Calculated properties

Compound  Case  Theory  Result
H + C system (two neutral atoms in free space)  lowest electronic state found, positive if the C end is positive  scalar-relativistic r²SCAN  dipole moment at R = 0.25 Å 0.43 D; dipole moment at R = 0.3 Å 0.27 D; dipole moment at R = 0.35 Å 0.14 D; dipole moment at R = 0.4 Å 0.03 D; dipole moment at R = 0.45 Å -0.05 D; dipole moment at R = 0.5 Å -0.11 D
gaseous SnH2(NMe2)2  name: bis(dimethylamido)dihydridotin  ωB97M-V without VV10//ωB97X-D3(BJ)  permanent electric dipole moment 0.40 D
gaseous Hf(OSi(CH3)(OSiH3)2)(CH3O)3  -  ωB97X-D3(BJ)  magnitude of the dipole moment 1.92 D
an isolated pair of neutral Cs and La atoms  lowest electronic state found, positive if the La end is positive  scalar-relativistic r²SCAN  dipole moment at R = 0.8 Å -0.13 D; dipole moment at R = 0.9 Å 0.47 D; dipole moment at R = 1 Å 0.86 D; dipole moment at R = 1.1 Å 0.77 D; dipole moment at R = 1.2 Å 0.98 D; dipole moment at R = 1.3 Å 0.13 D
Ag + Sn system (two neutral atoms in free space)  lowest electronic state found, positive if the Sn end is positive  scalar-relativistic r²SCAN  dipole moment at R = 1.4 Å 0.22 D; dipole moment at R = 1.5 Å -0.13 D; dipole moment at R = 1.6 Å -0.47 D; dipole moment at R = 1.8 Å -0.41 D; dipole moment at R = 2 Å -0.67 D; dipole moment at R = 2.2 Å -0.76 D
Tc + Tl system (two neutral atoms in free space)  lowest electronic state found, positive if the Tl end is positive  scalar-relativistic r²SCAN  dipole moment at R = 0.4 Å -3.47 D; dipole moment at R = 0.45 Å -2.45 D; dipole moment at R = 0.5 Å -3.98 D; dipole moment at R = 0.6 Å -6.06 D; dipole moment at R = 0.7 Å -5.29 D; dipole moment at R = 0.8 Å -5.05 D
gaseous Pb(OH)4  name: tetrahydroxolead  ωB97M-V without VV10//ωB97X-D3(BJ)  permanent electric dipole moment 0.02 D
an isolated pair of neutral Cr and Hg atoms  lowest electronic state found, positive if the Hg end is positive  scalar-relativistic r²SCAN  dipole moment at R = 0.3 Å 0.64 D; dipole moment at R = 0.35 Å 0.46 D; dipole moment at R = 0.4 Å -0.15 D; dipole moment at R = 0.45 Å 0.27 D; dipole moment at R = 0.5 Å 0.32 D; dipole moment at R = 0.6 Å -3.27 D